## Cl-covered Si(110), reaction Si2H6(g) + Cl* → SiH3* + SiH3Cl(g) (exchange with a surface group; the two bonds swap partners) at a surface Si atom, 1.25 nm² cell
HSE06-D3(BJ)//r2SCAN+rVV10 results
remark: not checked against measurements; includes the strain of a crowded layer
E_ads of the unreacted molecule (negative = bound): -0.30 eV
ΔE_rxn from the separated reactants to the separated products: -0.25 eV